At the TASK level, NdBe2BN3H in P-62c (remark: 4f levels left out) shows a computed smallest vertical gap minus fundamental gap at the TASK level of 0.15 eV.
According to r²SCAN, a (311) slab of ScPd2Sb in Fm-3m has a work function Φ of 3.94 eV.
At the r2SCANh level, MgZn3Se4 in P-43m shows a computed min. direct gap of 2.72 eV, a computed band gap in the presence of spin-orbit coupling of 2.60 eV, a mass density of 4.72 g/cm3 and a ΔE vs. competing phases of 14 meV/atom.
At the r²SCAN level, La2B4O9 in P-1 shows an atomic volume of 10.3 Å³ per atom.
At the r2SCAN+rVV10 level, BaAuC4 in P6/mmm shows a mass density of 6.46 g/cm3, a ΔE vs. competing phases of -11 meV/atom, a cohesive energy (E_coh) of 6.44 eV atom⁻¹ and a density of states at the Fermi energy of 0.31 per eV per atom.
According to r2SCAN+rVV10, Tl2Ti4O9 in P-1 has a mass density of 6.00 g/cm3 and a cohesive energy (E_coh) of 6.21 eV atom⁻¹.
According to HSE06, LaCu3Al4O12 in Im-3 has a computed min. direct gap of 2.82 eV.
At the HSE06 level, Y2MgO2Se2 in R-3m shows a computed energy gap of 3.47 eV.
At the r²SCAN level, Sc3HfP4 in Cmmm shows an enthalpy of formation of -1.65 eV atom⁻¹.
According to HSE06, NaGeSi2As3 in P63/m has a computed energy gap of 1.68 eV.
At the r2SCAN+rVV10 level, Na2PdC2 in P-3m1 shows a magnetic moment of 0.00 μ_B/atom.
At the r2SCAN+rVV10 level, a (01-12) slab of Ba3TeS2 in P-3m1 shows an ionization energy (IE) calculated with a semilocal XC functional of 4.18 eV and a semilocal electron affinity χ = E_vac − EC of 2.37 eV.
According to r²SCAN, neutral V_N in ordered Sc0.5Al0.5HfN in P6_3/mmc has a change in total supercell magnetisation on introducing a vacancy of 0.00 Bohr magnetons.
According to r²SCAN, KLiNb2O4 in P-3m1 has an atomic volume of 11.1 Å³ per atom.
According to r²SCAN, ZnSnP2 (zinc tin phosphide) in Cm has a magnetic moment of 0.00 μ_B/atom.
According to r²SCAN, Pb2HfO6 in P4_2/mnm has a bulk modulus B of 171 GPa.
According to r2SCAN+rVV10, Cd3Al2Si3P8 in Pc has a magnetic moment of 0.00 μ_B/atom.
At the HSE06 level, EuIn2Ga8HfF36 in C2 shows a computed energy gap of 0.00 eV.
At the r²SCAN level, K3WS4 in Pnma shows a shear modulus of 9 GPa and an elastic modulus (E) of 24 GPa.
According to r²SCAN, La7TbBi7IO32 in P1 has a mass density of 7.62 g/cm3 and a ΔE vs. competing phases of 44 meV/atom.
In experiments on CoSe (P63/mmc), the cohesive energy is 721 kJ/mol (heats of formation). In experiments on CoSe (hexagonal, P63/mmc), the density is 7.65 g/cm³ (298 K). At the r2SCAN+rVV10 level, zincblende cobalt(II) selenide shows a mass density of 5.54 g/cm3 and a cohesive energy (E_coh) of 4.12 eV atom⁻¹.
At the r²SCAN level, Hf2TiTa5Au2 in Pmma shows an atomic volume of 18.4 Å³ per atom.
At the r²SCAN level, HfTaCo3Ga in P6_3mc (no spin) shows an enthalpy of formation of -0.24 eV atom⁻¹.
According to HSE06, Mg2InPN4 in I-42m has a computed min. direct gap of 3.86 eV and a computed band gap in the presence of spin-orbit coupling of 3.01 eV.